Cu2InAlTe4 [I-4], (100) face, 12.2 Å slab by r²SCAN+D4 => CBM depth below vacuum 3.64 eV
N2SI2 [P21/c], two-dimensional crystal, 2 monolayers by HSE06+D3(BJ) => CBM depth below vacuum 3.47 eV